DFT results

Compound  Symmetry  System  Functional  E_strained − E_unstrained [meV per atom]  Mean biaxial stress (tension positive) [GPa]
AsN6PZn4  #8  +1% biaxial strain in the (010) plane  PET-OMAD-S (machine-learned potential)  2.199  3.220
ordered Rb0.5K2.5P  #156  +0.75% biaxial strain in the (0001) plane  r²SCAN  0.484  0.284